{"formula": "β-Si3N4(0001) with 6.0 NH2 and 6.0 NH per nm²", "case": "Zr atom (in Cl3Zr; bonded to 3 Cl, and to 4 N of the surface) of the adsorbed product of the step N-H* + ZrCl4 → N-ZrCl3* + HCl, coverage 0.67 per nm²", "xc": "r2SCAN+rVV10", "remark": "the product may have lower forms", "shortest Zr–Cl bond length [Å]": 2.46, "largest bond length d(Zr–Cl) [Å]": 2.54, "shortest adsorbate–surface Zr–N distance [Å]": 2.11, "largest Zr(adsorbate)–N(surface) bond distance [Å]": 2.53, "height h above the top non-H atom of the adsorbate-free slab [Å]": 0.7}